Q: What does r²SCAN give for S_Cl (site 1 of 2) in monoclinic Rb2VF2Cl4 (C2/m) (substitution level 1/16)?
A: The substitutional energy is 2.08 eV.

Q: What does r²SCAN give for orthorhombic B5P2AsSb2 (Imm2)?
A: The a-axis length is 3.433 Å, the b-axis lattice constant is 3.435 Å, the lattice parameter c is 24.52 Å, the theoretical density is 4.990 g/cm^3, the average nearest-neighbour interatomic distance is 2.072 Å and the smallest interatomic separation is 2.022 Å.

Q: What does r2SCAN+SOC give for tetragonal Rh4Pt (I4/m)?
A: The density of electronic states g(E) within roughly 0.2 eV on either side of the Fermi level is 1.353 states/eV per atom.

Q: What does rVV10 give for neutral S_Se (site 3 of 3) in trigonal HfZrSSe3 (P-3m1) (48-atom supercell, elemental reference states)?
A: The formation energy E_f is -0.60 eV.